| compound | case | theory | minimum adsorbate–surface H–Ru distance [Å] |
|---|---|---|---|
| atomic H adsorbed on Ru(10-15) precovered with 1.8 dmbd per nm² | 1.69 nm² cell, dmbd: 2,3-dimethylbutadiene | rev-vdW-DF2 | 1.87 |